Simulation summary

GGA-PBE gives the (100) surface of LaAuAl3 (I4mm) (4.4 Å film) a work function of 4.1 eV.